BaSn<sub>2</sub>S<sub>3</sub> (P-3m1, No. 164) by GGA-PBEsol => conduction-band effective mass 0.22 m0
ordered Sn<sub>0.25</sub>Ge<sub>0.75</sub>S<sub>2</sub> (P1, No. 1) by r2SCAN meta-GGA => conduction-band effective mass 0.53 m0
Sc<sub>2</sub>BaSnO<sub>6</sub> (R3, No. 146) by LAK => conduction-band effective mass 0.55 m0
Al3PAs2 (P63mc) by M11-L => conduction-band effective mass 0.43 m0
KRbCdZn<sub>2</sub>Se<sub>4</sub> (Cm, No. 8) by GGA-PBEsol => conduction-band effective mass 0.18 m0
Al3GaS3Se3 (R3) by HSE06 hybrid DFT (remark: doubtful) => conduction-band effective mass 0.16 m0
MgAl<sub>2</sub>Se<sub>4</sub> (Cccm, No. 66) by r2SCAN meta-GGA => conduction-band effective mass 0.21 m0
BaLaCuSe<sub>3</sub> (Cmcm, No. 63) by r²SCAN+D3(BJ) => conduction-band effective mass 0.63 m0